At the rev-vdW-DF2 level, cyclo[C(CCH)CCHCHCH] adsorbed on Rh(211) precovered with 15.0 O per nm² (cell cross-section 1.07 nm^2) (remark: this method missed its lab check on clean surfaces; the surface itself rearranges; the search may have missed a lower arrangement of the layer) shows a formation energy (against CH4(g) and H2(g)) of 11.01 eV and a change in adsorption energy from the clean surface (positive if weaker) of 4.58 eV.

According to RPBE//rev-vdW-DF2, cyclo[CCHCHCHCH] adsorbed on Al-terminated RuAl(100) precovered with 3.7 I per nm² (cell cross-section 1.07 nm^2) (remark: the same calculation in rev-vdW-DF2 missed its lab check on clean surfaces) has a formation energy (against CH4(g) and H2(g)) of 7.36 eV and a change in adsorption energy from the clean surface (positive if weaker) of 0.78 eV.

At the RPBE//rev-vdW-DF2 level, CH$_{2}$ adsorbed on Ru(0001) with a precoverage of 2.9 CH$_{2}$CHCH$_{2}$ nm⁻² (cell cross-section 1.02 nm^2) (remark: the same calculation in rev-vdW-DF2 missed its lab check on clean surfaces) shows a formation energy (against CH4(g) and H2(g)) of 1.23 eV and a change in adsorption energy from the clean surface (positive if weaker) of 0.29 eV.

At the optB88-vdW//rev-vdW-DF2 level, CH$_{3}$CHOH adsorbed on the (111) face of iridium already covered with 1.9 cyclopentadienyl ligands per square nanometer (cell cross-section 1.61 nm^2) (remark: the same calculation in rev-vdW-DF2 missed its lab check on clean surfaces; the layer has a lower arrangement that the search missed) shows a formation energy (against CH4(g), H2O(g) and H2(g)) of 1.22 eV.

According to r2SCAN meta-GGA, interstitial H near the HfO$_{2}$/Si(001) interface (0.5 Å into the Si from interface 2, the lower (001) face of Si against HfO2, bonded to 1 O at charge +1, bonded to 2 Hf at charge -1, Fermi level at the VBM of Si, against H2 molecules) (remark: one site in one model; not checked against measurements) has a formation energy (charge 0) of 1.50 eV.

According to HISS, an O vacancy near the o-HfO$_{2}$(100)/a-SiO$_{2}$ interface (4.4 Å into the amorphous SiO2 from interface 1, at a site bonded to 2 Si, Fermi level at the VBM of orthorhombic HfO2, against O2 molecules) (remark: one site in one model; not checked against measurements) has a formation energy (charge +1) of 1.40 eV and a formation energy (charge 0) of 6.39 eV.

According to HISS, Ga substituting for Hf near the a-HfO$_{2}$/a-InGaZnO$_{4}$ interface (0.6 Å into the amorphous HfO2 from interface 2, at a site bonded to 8 O, Fermi level at the VBM of amorphous InGaZnO4, against α-Ga and hcp Hf) (remark: one site in one model; a hybrid's energy for a metal is a doubtful reference; not checked against measurements) has a formation energy (charge +1) of 5.46 eV, a formation energy (charge 0) of 7.73 eV and a formation energy (charge -1) of 9.54 eV.

According to HISS, In on P's site near the interface of pseudomorphic In0.5Ga0.5As on InP(001) (8.1 Å into the InP from interface 1, at a site bonded to 4 In, Fermi level at the VBM of In0.5Ga0.5As, against tetragonal In and black P) (remark: one site in one model; not converged with the cell's size; a hybrid's energy for a metal is a doubtful reference; not checked against measurements) has a formation energy (charge +2) of 3.04 eV.

According to optB88-vdW//rev-vdW-DF2, SiH$_{2}$ adsorbate on RuSi(110) in the CsCl structure, terminated by both Ru and Si, carrying 15.4 preadsorbed F per nm² (cell cross-section 0.97 nm^2) (remark: the same calculation in rev-vdW-DF2 missed its lab check on clean surfaces; the surface itself rearranges; the layer rearranges into a lower form than its reference; the search may have missed a lower arrangement of the layer; may include a further rebuilding of the surface; the layer is metastable) has a formation energy (against SiH4(g) and H2(g)) of 0.21 eV and a change in adsorption energy from the clean surface (positive if weaker) of 0.92 eV.

According to HSE06 hybrid DFT, extra N atom at an interstitial site near the SiO$_{2}$/Si$_{3}$N$_{4}$ interface (1.7 Å into the amorphous SiO2 from interface 1, bonded to 3 Si at charge +1, bonded to 2 Si at charge -3, Fermi level at the VBM of amorphous Si3N4, against N2 molecules) (remark: one site in one model; includes a wider rearrangement of the stack; the defect moves or rebonds away from this site; not converged with the cell's size; not checked against measurements) has a formation energy (charge +1) of 4.17 eV and a formation energy (charge 0) of 4.06 eV.

According to HSE06 hybrid DFT, interstitial H near the interface of nitrided SiO2 on Si(110) (interface 1, 9.4 Å into the Si, coordinated by 2 Si in charge state +1 and 1 Si in charge state -1, Fermi level at the valence-band maximum of Si, relative to the H$_{2}$ molecule) (remark: one site in one model; its depth differs with its charge; not checked against measurements) has a formation energy (charge -1) of 2.42 eV.

At the r2SCAN meta-GGA level, a Ga vacancy near the interface of Al2SiO5 on GaN(0001) (4.1 Å into the GaN from interface 2, the N face, (000-1), of GaN against Al2SiO5, at a site bonded to 4 N, Fermi level at the VBM of GaN, against α-Ga) (remark: one site in one model; the defect moves or rebonds away from this site; not converged with the cell's size; not checked against measurements) shows a formation energy (charge +3) of 6.31 eV and a formation energy (charge +2) of 6.74 eV.

According to HSE06 hybrid DFT, Ga vacancy (V_Ga) near the heterojunction of pseudomorphic Al$_{0.25}$Ga$_{0.75}$N with GaN(0001) (interface 1 between Ga-polar GaN (0001) and Al$_{0.25}$Ga$_{0.75}$N, 1.0 Å into the GaN, site with 4 N bonds, ε$_{F}$ at VBM of GaN, α-Ga reference) (remark: one site in one model; a broken-symmetry spin state; a hybrid's energy for a metal is a doubtful reference; not checked against measurements) has a formation energy (charge +1) of 7.14 eV.

According to r2SCAN meta-GGA, interstitial O near the interfaces of SiO$_{2}$ on 4H-SiC(0001) and (000-1) (4.9 Å into the 4H-SiC from interface 2, the C face, (000-1), of 4H-SiC against SiO2, bonded to 1 C + 2 Si at charge +2, bonded to 3 Si at charge -2, Fermi level at the VBM of 4H-SiC, against O2 molecules) (remark: one site in one model; not checked against measurements) has a formation energy (charge +2) of 1.29 eV, a formation energy (charge +1) of 0.85 eV, a formation energy (charge 0) of 0.66 eV, a formation energy (charge -1) of 3.58 eV and a formation energy (charge -2) of 5.35 eV.

According to HSE06 hybrid DFT, an O vacancy near the interface of HfO2/SiO2 on Si(110) (0.3 Å into the amorphous SiO2 from interface 2, the first interface of SiO2 with HfO2, at a site bonded to 1 Hf + 1 Si, Fermi level at the VBM of Si, against O2 molecules) (remark: one site in one model; includes a wider rearrangement of the stack; not converged with the cell's size; not checked against measurements) has a formation energy (charge +2) of 2.91 eV.

According to r2SCAN meta-GGA, interstitial H near the Si$_{2}$N$_{2}$O/Si(001) interface (interface 1, 5.6 Å into the Si, coordinated by 2 Si in charge state +1 and 1 Si in charge state -1, Fermi level at the valence-band maximum of Si, relative to the H$_{2}$ molecule) (remark: one site in one model; its depth differs with its charge; not checked against measurements) has a formation energy (charge -1) of 2.15 eV.

According to rev-vdW-DF2, SiHI$_{2}$ on Co/Si-terminated CoSi(100) with 20.5 preadsorbed Co atoms/nm² (cell cross-section 1.17 nm^2) (remark: this method missed its lab check on clean surfaces; an adsorbed state may be short-lived) has a formation energy (against HI(g), SiH4(g) and H2(g)) of -3.89 eV and a change in adsorption energy from the clean surface (positive if weaker) of -0.04 eV.

At the r2SCAN meta-GGA level, V_O defect in the interface region of HfO$_{2}$ on Ge(001) (3.4 Å into the amorphous HfO2 from interface 1, the upper (001) face of Ge against HfO2, at a site bonded to 3 Hf, Fermi level at the VBM of Ge, against O2 molecules) (remark: one site in one model; includes a wider rearrangement of the stack; the defect moves or rebonds away from this site; not checked against measurements) shows a formation energy (charge 0) of 2.99 eV.

At the HSE06 hybrid DFT level, O interstitial in amorphous InGaZnO$_{4}$ (at a site where it rests at charge 0 as a peroxide ion, with O bonded to Ga at 1.87 Å, Zn at 2.24 Å, and O bonded to Zn at 2.02 Å, Zn at 2.17 Å, In at 2.31 Å, Fermi level at the conduction band minimum, against ½O2) (remark: a learned potential made the glass; not checked against measurements, and a related check on crystals missed; one site in one model; includes a lasting rearrangement of the glass) shows a formation energy (charge 0) of 1.06 eV.

According to optB88-vdW//rev-vdW-DF2, CH$_{2}$CH$_{2}$OH coadsorbed with EtCp on Mo(110) (EtCp preadsorbed at 2.3 nm⁻²) (cell cross-section 1.75 nm^2) (remark: the same calculation in rev-vdW-DF2 missed its lab check on clean surfaces) has a formation energy (against CH4(g), H2O(g) and H2(g)) of 1.73 eV.

At the RPBE//rev-vdW-DF2 level, Hf(cyclo[CCHCHCHCH])CpCl adsorbed on Hf/N-terminated HfN(100) (remark: the same calculation in rev-vdW-DF2 missed its lab check) shows a formation energy (against Hf(s), CH4(g), HCl(g) and H2(g)) of 9.41 eV.

At the HISS level, interstitial H near the Si$_{3}$N$_{4}$/Si(001) interface (1.5 Å into amorphous Si$_{3}$N$_{4}$ from interface 2, bonded to 1 N at charge +1 and to 1 Si at charge -1, E$_{F}$ at the Si VBM, H$_{2}$ molecule reference) (remark: one site in one model; not checked against measurements) shows a formation energy (charge +1) of -1.39 eV.

At the rev-vdW-DF2 level, CCHCH$_{2}$CHCCHCHC_ads on platinum (111) (remark: this method missed its lab check) shows a formation energy (against CH4(g) and H2(g)) of 7.75 eV.

At the HISS level, interstitial H near the Al$_{2}$O$_{3}$/Si(001) interface (0.8 Å into the amorphous Al2O3 from interface 2, the lower (001) face of Si against Al2O3, bonded to 1 O at charge +1, bonded to 1 Si at charge -1, Fermi level at the VBM of Si, against H2 molecules) (remark: one site in one model; its depth differs with its charge; not checked against measurements) shows a formation energy (charge -1) of 0.70 eV.

According to RPBE//rev-vdW-DF2, AlBrI adsorbed on Al-terminated D023-ZrAl3(110) (remark: the same calculation in rev-vdW-DF2 missed its lab check) has a formation energy (against Al(s), HBr(g), HI(g) and H2(g)) of -2.94 eV.

According to r2SCAN+rVV10//rev-vdW-DF2, Cu(vtms) adsorbed on Al/Cu-terminated θ-CuAl2(101) (vtms: vinyltrimethylsilane, SiC5H12) (remark: the same calculation in rev-vdW-DF2 missed its lab check) has a formation energy (against Cu(s), CH4(g), SiH4(g) and H2(g)) of 2.37 eV.

At the HSE06 hybrid DFT level, nitrogen interstitial close to the amorphous Al$_{2}$O$_{3}$/amorphous InGaZn$_{4}$O$_{7}$ interface (1.7 Å into the amorphous InGaZn4O7 from interface 1, bonded to 1 Al + 2 O at charge +3, bonded to 1 O + 3 Zn at charge -1, Fermi level at the VBM of amorphous InGaZn4O7, against N2 molecules) (remark: one site in one model; not checked against measurements) shows a formation energy (charge 0) of 4.00 eV and a formation energy (charge -1) of 6.73 eV.

According to optB88-vdW//rev-vdW-DF2, SiH3 adsorbed on Si-terminated TaSi2(10-12) precovered with 7.9 Br per nm² (1.53 nm² cell) (remark: the same calculation in rev-vdW-DF2 missed its lab check on clean surfaces; the surface itself rearranges; an adsorbed state may be short-lived; the layer has a lower arrangement that the search missed; may include a further rebuilding of the surface) has a formation energy (against SiH4(g) and H2(g)) of 0.60 eV and a change in adsorption energy from the clean surface (positive if weaker) of 1.42 eV.

According to optB88-vdW//rev-vdW-DF2, SiN(C(CH$_{3}$)(NCH$_{3}$))(CH$_{3}$)* on NiSi(010), Ni/Si termination, axis setting b < a < c (remark: the same calculation in rev-vdW-DF2 missed its lab check) has a formation energy (against CH4(g), NH3(g), SiH4(g) and H2(g)) of 2.18 eV.

At the optB88-vdW//rev-vdW-DF2 level, C2(ads) on Ti$_{5}$Si$_{3}$(0001) with Si/Ti termination (remark: the same calculation in rev-vdW-DF2 missed its lab check; the program warned about an electronic state; an adsorbed atom has sunk below the surface) shows a formation energy (against CH4(g) and H2(g)) of 0.86 eV.

According to r2SCAN meta-GGA, Sn substituting for Ga near the a-HfO$_{2}$/a-InGa$_{3}$Zn$_{2}$O$_{8}$ interface (1.4 Å into the amorphous InGa3Zn2O8 from interface 1, at a site bonded to 5 O, Fermi level at the VBM of amorphous InGa3Zn2O8, against grey Sn and α-Ga) (remark: one site in one model; includes a wider rearrangement of the stack; a lower state of another sort isn't counted; not converged with the cell's size; not checked against measurements) has a formation energy (charge +1) of -0.89 eV.

According to r2SCAN+rVV10//rev-vdW-DF2, Ni(CO)3 adsorbed on Al-terminated Ni2Al3(10-11) (remark: the same calculation in rev-vdW-DF2 missed its lab check; a bond is so stretched that an adsorbate may be little more than its pieces; some starts fell apart, so it may be short-lived) has a formation energy (against Ni(s), CH4(g), H2O(g) and H2(g)) of 4.53 eV.